Calculated properties

Formula  Case  Theory  Ek of CuCl normal to the surface (t = 16.71 fs) [eV]  Ek of CuCl normal to the surface (t = 34.89 fs) [eV]  Ek of CuCl normal to the surface (t = 54.19 fs) [eV]  Ek of CuCl normal to the surface (t = 80.81 fs) [eV]  Ek of CuCl normal to the surface (t = 107.09 fs) [eV]  Ek of CuCl normal to the surface (t = 142.27 fs) [eV]
pristine Cu(100) after an uptake of 1.0 Cl atoms nm⁻²  recoil ejection of CuCl from the surface, kick along the outward normal to the group CuCl as a whole with ligands that it shared with its neighbours, which has 8 Cu-Cu and 3 Cl-Cu bonds to the surface and whose Cu lies 1.67 Å below the highest atom, 1.01 nm² cell at 0 K, one trajectory after a recoil of 5.193 eV  r²SCAN molecular dynamics  4.56  3.55  2.69  1.88  1.32  0.80